Calculated properties

Q: What does HSE06@PBE give for K4CdP2 in No. 166?
A: The calculated band gap is 1.52 eV.

Task: estimate the hybrid DFT (HSE06) result for orthorhombic SnS in No. 62 ([001] axis strained uniaxially by +0.5%).
Answer: calculated smallest direct gap 1.426 eV
When unstrained SnS (orthorhombic, Pnma) is measured, the smallest direct gap is 1.3 eV (bulk).

Task: estimate the MACE-MPA-0 (machine-learned potential) result for Zn2SeS in P3m1 (P3m1 order with 12% unlike pairs).
Answer: volume 22.0 Å³/atom

Q: What does MACE-MPA-0 (machine-learned potential) give for RuOS in No. 65 (remark: doubtful: it relaxed to a cell whose proportions differ from the given one's by over 8%; without LO-TO splitting)?
A: The highest zone-center phonon is 494 cm-1.

Task: estimate the DFT (PBE) result for PdNi3GeSi3 in No. 6.
Answer: volume 13.3 Å³/atom

Q: What does SevenNet-l3i5 (machine-learned potential) give for YGaO3 in No. 12 (remark: without LO-TO splitting)?
A: The highest zone-center phonon is 684 cm-1.

Task: estimate the DFT (r2SCAN) result for SiO2 in No. 141 (remark: doubtful: it includes the strain energy of another functional's geometry).
Answer: energy relative to the Fddd structure 197.3 meV/atom

Task: estimate the rev-vdW-DF2 result for CdSn5O6 in P4mm (on the lattice of MgSn5O6).
Answer: mean distance to the nearest neighbour 2.227 Å and mean distance from the Cd site to its 4 nearest neighbours 2.198 Å